Calculated properties

Calculations on the reaction (CH3)3CNH2* → CH3C(CH2)(CH3)NH2* + H* on Mo(110) precovered with 10.7 O per nm² (1.12 nm² cell) with RPBE//rev-vdW-DF2 (remark: the layer has a lower arrangement that the search missed; the layer rearranges into a higher form than its reference, and a lower one may exist) yield an intrinsic activation energy of the surface step, from the adsorbed reactant of 1.25 eV and an ETS(covered) − ETS(clean), both relative to the gas phase of 0.51 eV. Calculations on Pca2₁ HfO₂ with 6.25% Ho on cation sites, compensated by vacancies on 1.56% of O sites (stress-free, single Hf₃₀Ho₂O₆₃ special quasirandom structure, collective polarization reversal through the Pbcm intermediate with oxygen crossing the cation planes) with r2SCAN+rVV10 (remark: this method missed its lab check; real films switch at far lower fields) yield a forward intrinsic coercive field (maximum-slope estimate from the switching path) of 18.7 MV/cm and an intrinsic switching field from the maximum slope of the energy path, backward of 17.8 MV/cm. Calculations on a T-phase (P42/nmc) HfO₂ (101) film with 6 layers of metal ions and vacuum on both sides (indexed on a 3.6 × 3.6 × 5.2 Å cell, with 2 H2O taken up on each face, doped with 1 Ti for Hf per 45 Å² cell, dopants in the second cation layer at the face with the lower vacuum level before doping) with LDA on r2SCAN+rVV10 geometries (remark: not checked against measurements; the doped film is only metastable; sensitive to the arrangement of H) yield a Δ(ΔE_vac) on doping (higher minus lower vacuum-level face of the undoped film) of 0.44 eV. Calculations on a pair made of an Al atom occupying a Ge lattice site and an Al atom occupying a Ge lattice site (AlGe–AlGe) in rutile germanium oxide [No. 136] (charge 0, spin 1, about Cs symmetry, nucleus: Al with 6 O at 1.85 to 2.02 Å, part of the defect, 2.02 Å from the atom with the most spin) with r2SCAN on HSE06 geometries yield an aluminum-27 nuclear quadrupole coupling eQV_zz/h of -4.54 MHz and a Voronoi spin population of the atom of -0.008 electrons. Calculations on La on Zr's site next to Ti on Hf's site in HfZrO4 [Pc] (polar orthorhombic phase, Hf and Zr in alternate (001) planes, charge -2, spin 1/2, about C1 symmetry, nucleus: Zr with 7 O at 2.05 to 2.26 Å, 3.47 Å from the atom with the most spin) with r2SCAN on HSE06 geometries yield a Voronoi spin population of the atom of 0.001 electrons. With r2SCAN on HSE06 geometries, we obtain for a substitutional Ag atom (AgC) in cubic diamond (carbon) (-1 charge state, spin-1, near-C_3v symmetry) a total silver spin population of 0.39 electrons and a total carbon spin population of 1.61 electrons. Calculations on a pair made of a F atom occupying an O lattice site and a Si atom occupying an Y lattice site (FO–SiY) in cubic yttrium(III) oxide (ground-state structure at each charge state q) with DD-r2SCAN (remark: not checked against measurements) yield a relaxation volume in charge state -1 with the Fermi level at the valence band maximum of 5.7 Å^3 and a relaxation volume at charge -1, Fermi level at the bottom of the conduction band of 1.1 Å^3. Calculations on Zr(OH)₄(H₂O)₂ + C₆H₁₅NO₃ = Zr(C₆H₁₂NO₃)(OH)(H₂O) + 4 H₂O (aqueous) (ligand, in any protonation state: triethanolamine) with DLPNO-CCSD(T)/CBS//B3LYP-D4 plus ωB97M-V/SMD solvation with no outer waters (remark: not checked against measurements, and ωB97M-V/SMD's mean absolute error on binding constants is 9.3 log units) yield a logarithm of the equilibrium constant (log_10 K) at 25 °C of 9.6. With r2SCAN+rVV10, we obtain for the reaction O-H* + Sb(OEt)3 → O-Sb(OEt)2* + EtOH (first ligand exchange) on hydroxylated monoclinic HfO2(-111), with 2.3 terminal OH and 2.3 bridging OH per nm² (1.31 nm² cell) (remark: not checked against measurements; other bonds change too) an adsorption energy of the reactant before it reacts (negative values mean binding) of -2.50 eV, a reaction energy from separated reactants to separated products of -1.14 eV, an E(adsorbed products) − E(separated reactants), before desorption of -2.25 eV and a desorption energy of the gaseous product of 1.11 eV. With binary-encounter-Bethe (BEB) theory on G0W0 levels//ωB97X-D3(BJ), we obtain for gaseous GeMe3(tBu) (name: (tert-butyl)trimethylgermane) (remark: not checked against measurements) a total electron impact ionisation cross-section at 70 eV of 25.6 Å², a total electron impact ionisation cross-section at 100 eV of 24.5 Å², a total electron impact ionisation cross-section at 200 eV of 19.0 Å², a total electron impact ionisation cross-section at 500 eV of 10.9 Å² and a total electron impact ionisation cross-section at 1000 eV of 6.54 Å². Calculations on an O atom (bonded to 1 In, 1 Ga and 1 Zn; 2.68 Å from the defect) at interstitial H (charge -1; as a hydroxyl; nearest metals Ga at 2.6 Å, Ga at 2.7 Å, In at 2.7 Å, In at 2.8 Å and In at 3.2 Å) in amorphous In-Ga-Zn-O (In:Ga:Zn = 3:1:1) with r2SCAN (remark: not checked against measurements; a learned potential made the glass; metals trap two of the electrons, and in HSE06 such forms are almost never as stable as charge +1; without the cell's charged background, about 0.2 eV higher per unit of positive charge; with the core hole its sign may differ) yield an O 1s BE shift (initial state only) vs. mean O BE of the defect-free film of -0.34 eV and an initial-state O 1s core-level binding energy shift relative to the same atom in the defect-free structure of -0.35 eV. With BEEF-vdW + harmonic transition-state theory on rescaled rev-vdW-DF2 geometries and vibrations, we obtain for N diffusion into the stepped Ir(211) surface (θ_N = 5.5 nm⁻² (4 atoms/cell), least-bound atom, IS: lowest subsurface minimum at depth ≤ 2.15 Å, FS: lowest minimum at depth 2.15–4.3 Å, rest of the adlayer still adsorbed) (remark: not checked against measurements) a log10 of the rate coefficient in 1/s at 200 °C of -12.3, a log10 of the rate coefficient in 1/s at 300 °C of -7.9 and a log10 of the rate coefficient in 1/s at 400 °C of -4.8.